Simulation summary

| Compound | Case | Functional | Remark | Result |
|---|---|---|---|---|
| aqueous cleavage of the Ge-O bond of Ge(GeH3)3-OH (a cluster model of germanium) by F⁻ | 3 further explicit waters, etchant at 1 mol/L, associative path | ωB97M-V/C-PCM//B3LYP-D4 | this method missed its lab check; the change with temperature is unreliable; rough, as its top isn't a saddle | log10 of the Eyring rate per bond in s⁻¹ (80 °C, 1 mol/L of etchant) 0.2 |
| the aqueous oxidation of the Si-P bond of Si(OH)3-PH2 (a cluster model of phosphorus-doped silicon) by peracetic acid | 3 further explicit waters, etchant at 1 mol/L, multistep oxidation | PBE0-D3(BJ)/SMD//B3LYP-D4 | this method missed its lab check; the change with temperature is unreliable; B3LYP-D4 and ωB97M-V disagree, so the saddle may be misplaced | log10 of the Eyring rate per bond in s⁻¹ (80 °C, 1 mol/L of etchant) 1.3 |
| Si–O bond cleavage in Si(OH)$_2$F-OH by F⁻ in aqueous solution | 3 further explicit waters, etchant at 1 mol/L, associative path | ωB97M-V/SMD//B3LYP-D4 | this method missed its lab check | log10 of the Eyring rate per bond in s⁻¹ (25 °C, 1 mol/L of etchant) -0.3; log10 of the second-order Eyring rate constant per bond in L mol⁻¹ s⁻¹ (25 °C, dilute limit) -0.3 |
| Si-H bond breaking of SiH$_2$(GeH$_3$)-H, modeling SiGe, by HF together with H$_3$O⁺ in aqueous medium | 3 further explicit waters, etchant at 1 mol/L, its parts already together, direct path with no adduct | LC-ωPBE-D3(BJ)/SMD//B3LYP-D4 | this method missed its lab check; the change with temperature is unreliable | log10 of the Eyring rate per bond in s⁻¹ (80 °C, 1 mol/L of preassociated etchant) -3.3 |
| aqueous oxidation of the Si-Si bond of SiH(NH2)2-SiH3 (a cluster model of silicon-rich nitride) by peracetic acid | 3 further explicit waters, etchant at 1 mol/L, multistep oxidation | PBE0-D3(BJ)/SMD//B3LYP-D4 | this method missed its lab check; the change with temperature is unreliable | log10 of the Eyring rate per bond in s⁻¹ (80 °C, 1 mol/L of etchant) 6.5 |
| the aqueous cleavage of the Ga-O bond of Ga(OH)2(H2O)-OZn(OH)(H2O)2 (a cluster model of an oxide of In, Ga, Zn or Sn, such as IGZO or ITO) by acid hydrolysis with H3O⁺ | 3 further explicit waters, etchant at 1 mol/L, hydrolysis | ωB97M-V/SMD//B3LYP-D4 | this method missed its lab check; the change with temperature is unreliable; the metal has fewer neighbors than in many solids, so may react far more easily than its film; the metal may hold too few waters; ωB97M-V's barriers on metals are below measured ones; forms with a further bridge, which can be much lower, were left out | log10 of the Eyring rate per bond in s⁻¹ (80 °C, 1 mol/L of etchant) 2.9; log10 of the Eyring rate per bond in s⁻¹ (160 °C, 1 mol/L of etchant) 4.7 |
| H$_3$PO$_4$-assisted hydrolysis of the Si–N bond in SiH(NH$_2$)$_2$-NHSiH$_3$ (a cluster model of H-rich nitride or polysilazane) in aqueous solution | 3 further explicit waters, etchant at 1 mol/L, associative path | LC-ωPBE-D3(BJ)/SMD//B3LYP-D4 | this method missed its lab check; the change with temperature is unreliable; probably overstates the barrier, as another protonated group would leave first; another of the molecules may react from a side branch more easily; ωB97M-V's Si-N barriers are far below those from measured etch rates | log10 of the Eyring rate per bond in s⁻¹ (80 °C, 1 mol/L of etchant) 5.0; log10 of the Eyring rate per bond in s⁻¹ (160 °C, 1 mol/L of etchant) 6.2 |
| the aqueous cleavage of the Si-O bond of Si(OSiH3)(OH)2-OSiH3 (a cluster model of SiO2) by acid hydrolysis with H3O⁺ | 1 further explicit water, etchant at 1 mol/L, associative path | ωB97M-V/C-PCM//B3LYP-D4 | this method missed its lab check; the change with temperature is unreliable; with so few waters the barrier may be far off | log10 of the Eyring rate per bond in s⁻¹ (80 °C, 1 mol/L of etchant) 0.7; log10 of the Eyring rate per bond in s⁻¹ (160 °C, 1 mol/L of etchant) 1.4 |
| Ge(GeH$_3$)$_2$(OH)-GeH$_3$ germanium cluster model with its Ge-Ge bond oxidized by H$_2$O$_2$ and HCl in aqueous solution | 3 further explicit waters, etchant at 1 mol/L, its parts already together, one-step oxidation | LC-ωPBE-D3(BJ)/SMD//B3LYP-D4 | this method missed its lab check; the change with temperature is unreliable; ωB97M-V's barriers for Ge and SiGe are far above those from measured etch rates | log10 of the Eyring rate per bond in s⁻¹ (80 °C, 1 mol/L of preassociated etchant) -10.0 |
| aqueous cleavage of the Ge-Ge bond of Ge(OGeH3)2(GeH3)-GeH3 (a cluster model of germanium under its native oxide) by water | 3 further explicit waters, in pure water, associative path | PBE0-D3(BJ)/SMD//B3LYP-D4 | this method missed its lab check; the change with temperature is unreliable; ωB97M-V's barriers for Ge and SiGe are far above those from measured etch rates | log10 of the Eyring rate per bond in s⁻¹ (80 °C, in pure water) -8.5; log10 of the Eyring rate per bond in s⁻¹ (160 °C, in pure water) -6.3 |
| the aqueous oxidation of the Ge-Si bond of GeH2(OH)-SiH3 (a cluster model of SiGe) by H2O2 with HF | 3 further explicit waters, etchant at 1 mol/L, its parts already together, multistep oxidation | r²SCAN-D4/SMD//B3LYP-D4 | this method missed its lab check; the change with temperature is unreliable; ωB97M-V's barriers for Ge and SiGe are far above those from measured etch rates | log10 of the Eyring rate per bond in s⁻¹ (80 °C, 1 mol/L of preassociated etchant) 0.9 |
| aqueous-phase Si-H bond rupture in the silicon model Si(SiH$_3$)F$_2$-H by H$_3$O⁺-driven acid hydrolysis | 3 further explicit waters, etchant at 1 mol/L, associative path | PBE0-D3(BJ)/SMD//B3LYP-D4 | this method missed its lab check; the change with temperature is unreliable; probably too high, as the hydronium must stay beside the bond | log10 of the Eyring rate per bond in s⁻¹ (80 °C, 1 mol/L of etchant) -2.2; log10 of the Eyring rate per bond in s⁻¹ (160 °C, 1 mol/L of etchant) -1.3 |
| Ta-O bond breaking by HF(aq) in Ta$_2$O$_5$ modeled as a TaO(OH)$_2$-OTaO(OH)$_2$ cluster | 4 further explicit waters, etchant at 1 mol/L, a path on which the metal first binds the new group | r²SCAN-D4/SMD//B3LYP-D4 | this method missed its lab check; the change with temperature is unreliable; the vibrations don't confirm a saddle; the metal has fewer neighbors than in many solids, so may react far more easily than its film; the metal may hold too few waters; ωB97M-V's barriers on metals are below measured ones; forms with a further bridge, which can be much lower, were left out | log10 of the Eyring rate per bond in s⁻¹ (80 °C, 1 mol/L of etchant) 3.4 |
| the aqueous cleavage of the Si-N bond of Si(NH2)2(OH)-NHSiH3 (a cluster model of silicon nitride) by H3PO4 | 4 further explicit waters, etchant at 1 mol/L, associative path | PBE0-D3(BJ)/SMD//B3LYP-D4 | this method missed its lab check; the change with temperature is unreliable; probably overstates the barrier, as another protonated group would leave first; ωB97M-V's Si-N barriers are far below those from measured etch rates | log10 of the Eyring rate per bond in s⁻¹ (80 °C, 1 mol/L of etchant) 7.5; log10 of the Eyring rate per bond in s⁻¹ (160 °C, 1 mol/L of etchant) 8.5 |
| Si(NHSiH$_3$)(NH$_2$)$_2$-NHSiH$_3$ + NH$_4$⁺/HF$_2$⁻ reaction in water (Si–N cleavage, silicon nitride cluster model) | 3 further explicit waters, etchant at 1 mol/L, its parts already together, associative path | PBE0-D3(BJ)/SMD//B3LYP-D4 | this method missed its lab check; the change with temperature is unreliable; probably overstates the barrier, as another protonated group would leave first; ωB97M-V's Si-N barriers are far below those from measured etch rates | log10 of the Eyring rate per bond in s⁻¹ (80 °C, 1 mol/L of preassociated etchant) 5.8 |
| aqueous oxidation of the Si-Si bond of SiH3-SiH3 (a cluster model of silicon) by H2O2 with H3O⁺ | 3 further explicit waters, etchant at 1 mol/L, its parts already together, one-step oxidation | r²SCAN-D4/SMD//B3LYP-D4 | this method missed its lab check; the change with temperature is unreliable; another saddle is lower in this method | log10 of the Eyring rate per bond in s⁻¹ (80 °C, 1 mol/L of preassociated etchant) -3.1 |
| aqueous-phase hydrolysis of the Hf-O linkage by H$_3$O⁺ in the Hf(OH)$_3$-OHf(OH)$_3$ cluster representing HfO$_2$ | 6 further explicit waters, etchant at 1 mol/L, hydrolysis | LC-ωPBE-D3(BJ)/SMD//B3LYP-D4 | this method missed its lab check; the change with temperature is unreliable; the metal has fewer neighbors than in many solids, so may react far more easily than its film; the metal may hold too few waters; ωB97M-V's barriers on metals are below measured ones; forms with a further bridge, which can be much lower, were left out | log10 of the Eyring rate per bond in s⁻¹ (80 °C, 1 mol/L of etchant) 3.3; log10 of the Eyring rate per bond in s⁻¹ (160 °C, 1 mol/L of etchant) 5.1 |
| Ge–H oxidation reaction between the germanium model cluster GeH(GeH$_3$)$_2$-H and Cl$_2$ in water | 3 further explicit waters, etchant at 1 mol/L, one-step oxidation | r²SCAN-D4/SMD//B3LYP-D4 | this method missed its lab check; the change with temperature is unreliable; rough, as its top isn't a saddle; ωB97M-V's barriers for Ge and SiGe are far above those from measured etch rates | log10 of the Eyring rate per bond in s⁻¹ (80 °C, 1 mol/L of etchant) 6.7 |
| aqueous-phase oxidation of SiH$_2$(GeH$_3$)-GeH$_3$ (a model cluster for SiGe) with H$_2$O$_2$ at the Si-Ge bond | 1 further explicit water, etchant at 1 mol/L, one-step oxidation | r²SCAN-D4/SMD//B3LYP-D4 | this method missed its lab check; the change with temperature is unreliable; ωB97M-V's barriers for Ge and SiGe are far above those from measured etch rates | log10 of the Eyring rate per bond in s⁻¹ (80 °C, 1 mol/L of etchant) -8.2 |
| oxidation of the Si–Ge bond in Si(OSiH$_3$)$_2$(GeH$_3$)-GeH$_3$ (a cluster model of SiGe beneath its native oxide) by HO$_2$⁻ in aqueous solution | 3 further explicit waters, etchant at 1 mol/L, multistep oxidation | ωB97M-V/C-PCM//B3LYP-D4 | this method missed its lab check; rough, as its top isn't a saddle; ωB97M-V's barriers for Ge and SiGe are far above those from measured etch rates | log10 of the Eyring rate per bond in s⁻¹ (25 °C, 1 mol/L of etchant) 5.9 |
| the aqueous cleavage of the Si-O bond of Si(OH)3-OH by water | 4 further explicit waters, in pure water, associative path | LC-ωPBE-D3(BJ)/SMD//B3LYP-D4 | this method missed its lab check; the change with temperature is unreliable | log10 of the Eyring rate per bond in s⁻¹ (80 °C, in pure water) -1.7; log10 of the Eyring rate per bond in s⁻¹ (160 °C, in pure water) -1.0 |
| aqueous cleavage of the Si-O bond of Si(CH3)(OH)2-OH (a cluster model of a low-k organosilicate) by OH⁻ | 3 further explicit waters, etchant at 1 mol/L, associative path | LC-ωPBE-D3(BJ)/SMD//B3LYP-D4 | this method missed its lab check; the change with temperature is unreliable | log10 of the Eyring rate per bond in s⁻¹ (80 °C, 1 mol/L of etchant) 2.7 |
| Hf–O bond cleavage of the Hf(OH)$_3$–OTi(OH)$_3$ cluster (a doped/mixed HfO$_2$ model) by HF plus H$_3$O⁺ in water | 3 further explicit waters, etchant at 1 mol/L, its parts already together, a path on which the metal first binds the new group | ωB97M-V/SMD//B3LYP-D4 | this method missed its lab check; the metal has fewer neighbors than in many solids, so may react far more easily than its film; the metal may hold too few waters; ωB97M-V's barriers on metals are below measured ones; forms with a further bridge, which can be much lower, were left out | log10 of the Eyring rate per bond in s⁻¹ (25 °C, 1 mol/L of preassociated etchant) 0.5 |
| the aqueous cleavage of the Ge-Si bond of GeH3-SiH3 (a cluster model of SiGe) by F⁻ with NH4⁺ | 3 further explicit waters, etchant at 1 mol/L, its parts already together, direct path with no adduct | ωB97M-V/C-PCM//B3LYP-D4 | this method missed its lab check; the change with temperature is unreliable; rough, as its top isn't a saddle; ωB97M-V's barriers for Ge and SiGe are far above those from measured etch rates | log10 of the Eyring rate per bond in s⁻¹ (80 °C, 1 mol/L of preassociated etchant) -14.0 |
| oxidative attack of aqueous H$_2$O$_2$, together with HF, on the Si–Ge bond of the SiGe model cluster Si(GeH$_3$)$_2$(OH)-GeH$_3$ | 3 further explicit waters, etchant at 1 mol/L, its parts already together, multistep oxidation | r²SCAN-D4/SMD//B3LYP-D4 | this method missed its lab check; the change with temperature is unreliable; a structure keeps a stray imaginary mode; ωB97M-V's barriers for Ge and SiGe are far above those from measured etch rates | log10 of the Eyring rate per bond in s⁻¹ (80 °C, 1 mol/L of preassociated etchant) -0.3 |
| HF-assisted peracetic acid oxidation of the Si–H bond in Si(SiH$_3$)F$_2$-H in water (Si cluster model) | 3 further explicit waters, etchant at 1 mol/L, its parts already together, multistep oxidation | LC-ωPBE-D3(BJ)/SMD//B3LYP-D4 | this method missed its lab check; the change with temperature is unreliable | log10 of the Eyring rate per bond in s⁻¹ (80 °C, 1 mol/L of preassociated etchant) -2.1 |
| Si-N scission by HF with HCl (aqueous, SiCN modeled as the cluster Si(CH$_3$)(OH)$_2$-NHSiH$_3$) | 3 further explicit waters, etchant at 1 mol/L, its parts already together, associative path | ωB97M-V/C-PCM//B3LYP-D4 | this method missed its lab check; the change with temperature is unreliable; ωB97M-V's Si-N barriers are far below those from measured etch rates | log10 of the Eyring rate per bond in s⁻¹ (80 °C, 1 mol/L of preassociated etchant) 8.4 |
| aqueous cleavage of the Ti-N bond of Ti(OOH)(OH)2-NHTi(OH)3 (a cluster model of titanium nitride in peroxide) by HF with H3O⁺ | 3 further explicit waters, etchant at 1 mol/L, its parts already together, a path on which the metal first binds the new group | ωB97M-V/C-PCM//B3LYP-D4 | this method missed its lab check; the change with temperature is unreliable; the metal has fewer neighbors than in many solids, so may react far more easily than its film; the metal may hold too few waters; ωB97M-V's barriers on metals are below measured ones; forms with a further bridge, which can be much lower, were left out | log10 of the Eyring rate per bond in s⁻¹ (80 °C, 1 mol/L of preassociated etchant) 8.3 |
| the aqueous cleavage of the Si-Ge bond of Si(GeH3)(OH)2-GeH3 (a cluster model of SiGe) by HF with HCl | 3 further explicit waters, etchant at 1 mol/L, its parts already together, associative path | PBE0-D3(BJ)/SMD//B3LYP-D4 | this method missed its lab check; the change with temperature is unreliable; ωB97M-V's barriers for Ge and SiGe are far above those from measured etch rates | log10 of the Eyring rate per bond in s⁻¹ (80 °C, 1 mol/L of preassociated etchant) -0.3 |
| aqueous cleavage of the Si-O bond of Si-OH at a corner of the cage Si4O6, whose other corners bear H (a cluster model of SiO2) by HF2⁻ | 3 further explicit waters, etchant at 1 mol/L, associative path | PBE0-D3(BJ)/SMD//B3LYP-D4 | this method missed its lab check; the change with temperature is unreliable | log10 of the Eyring rate per bond in s⁻¹ (80 °C, 1 mol/L of etchant) 5.7 |
| scission of the hafnium–oxygen bond of Hf(OH)$_3$-OTi(OH)$_3$, a cluster model of doped or mixed HfO$_2$, by HCl in water | 3 further explicit waters, etchant at 1 mol/L, its parts already together, a path on which the metal first binds the new group | r²SCAN-D4/SMD//B3LYP-D4 | this method missed its lab check; the change with temperature is unreliable; the metal has fewer neighbors than in many solids, so may react far more easily than its film; the metal may hold too few waters; ωB97M-V's barriers on metals are below measured ones; forms with a further bridge, which can be much lower, were left out | log10 of the Eyring rate per bond in s⁻¹ (80 °C, 1 mol/L of preassociated etchant) 3.1 |
| the aqueous oxidation of the Si-C bond of Si(OH)2F-CH3 (a cluster model of a low-k organosilicate) by peracetic acid | 3 further explicit waters, etchant at 1 mol/L, multistep oxidation | r²SCAN-D4/SMD//B3LYP-D4 | this method missed its lab check; the change with temperature is unreliable; B3LYP-D4 and ωB97M-V disagree, so the saddle may be misplaced | log10 of the Eyring rate per bond in s⁻¹ (80 °C, 1 mol/L of etchant) -1.4 |